First-principles data

Within DFT (PBEsol), SrMg3La2 in No. 123 is found to have a wavenumber of the lowest-lying optical phonon at the Brillouin zone centre (negative if imaginary) of 71.10 1/cm.
Within PBEsol+DMFT, a (101) film of CoIn2 (about 8 Å thick, with Fe for the outermost Co) is found to have a calculated bandgap of 0.00 eV.